Task: estimate the PBEsol result for B(Al) (site 2 of 5) in Ga₃Al₅P₅Sb₃ (Pmm2) (1 in every 10 substituted).
Answer: substitution energy E_sub 1.5 eV

Task: estimate the HSE06 result for Na substituting for La in La2Cu2O5 (Pbam) (1 in 8) (remark: doubtful: it includes the strain energy of another functional's geometry).
Answer: substitution energy E_sub 5.0 eV